DFT-r2SCAN run on V9Mn2 (C2/m) finished: average interband ε₂ between 800 and 2500 nm = 43
r2SCAN+rVV10 run on NH4CsI2 (I41/amd) finished: Vzz(Cs) = 3.05 ×10²¹ V/m², Cs-site field-gradient asymmetry parameter = 0.00, absolute value of eQV_zz/h at the cesium nucleus = 0.253 MHz, highest-frequency Cs NQR line = 0.054 MHz, Vzz(N) = -0.29 ×10²¹ V/m², N-site field-gradient asymmetry parameter = 0.00
r2SCAN+SOC run on KInCr2O8 (R-3) finished: band gap Eg including spin-orbit coupling (r2SCAN) = 2.93 eV
DFT-r2SCAN run on Pd2ZnAl4 (P4/mmm) finished: Fermi-level DOS projected onto Pd 4d orbitals (per eV per Pd atom) = 0.10, Fermi-level DOS projected onto Zn 3d orbitals (per eV per Zn atom) = 0.011, Fermi-level DOS projected onto Al 3p orbitals (per eV per Al atom) = 0.26
DFT-r2SCAN run on Sc4Pt5Zn (P4/mmm) finished: DOS at EF = 0.47 per eV per atom
r2SCAN+rVV10 run on digallium pentatelluride (I4/m) finished: ΔE(VB1–VB2) = 0.26 eV
DFT-r2SCAN run on SrCuAtO6 (P312) finished: ΔHf = -1.02 eV atom⁻¹
DFT-r2SCAN run on Zr3NiAl3Ge2 (P-62m) finished: interband part of Im ε(ω) at a photon energy of 0.5 eV = 42, interband part of Im ε(ω) at a photon energy of 0.75 eV = 34, interband part of Im ε(ω) at a photon energy of 1 eV = 23, interband part of Im ε(ω) at a photon energy of 1.25 eV = 26, interband part of Im ε(ω) at a photon energy of 1.5 eV = 29, interband part of Im ε(ω) at a photon energy of 2 eV = 21
DFT-r2SCAN run on potassium diuranate (P21/c) finished: 2p orbital population per O atom (occupied states) = 4.5, occupied O 2p band center relative to the valence band maximum = -2.42 eV
DFT-r2SCAN run on CoIrGe (Pnma) finished: calculated electronic band gap = 0.00 eV
DFT-r2SCAN run on Y2ZrZn (P4/mmm) finished: net magnetic moment μ = 0.00 μ_B/atom
r2SCAN+rVV10 run on Sb8Se3 (R-3m), 121Sb Mössbauer spectrum finished: mean IS (vs. InSb) = -3.80 mm/s
r2SCAN+rVV10 run on ordered ZnSnSb1.5As0.5 (C2) finished: single-crystal elastic constant C44 = 38.0 GPa, single-crystal elastic constant C55 = 26.2 GPa, single-crystal elastic constant C66 = 37.6 GPa, single-crystal elastic constant C15 = -8.4 GPa, single-crystal elastic constant C25 = -0.1 GPa, single-crystal elastic constant C35 = 8.7 GPa
r2SCAN+U run on YCrWO6 (P-31c) finished: W–O nearest-neighbor distance = 1.92 Å, Cr–O nearest-neighbor distance = 1.98 Å, Y–O nearest-neighbor distance = 2.29 Å
DFT-HSE06 run on yttrium orthoscandate (Imma) finished: calculated electronic band gap = 5.22 eV [experiment: YScO3 (phase not stated): band gap 5.8 eV (film, co-sputtered on Ge)]
DFT-r2SCAN run on Y4Fe2InGe4 (C2/m) finished: DOS at EF = 0.38 per eV per atom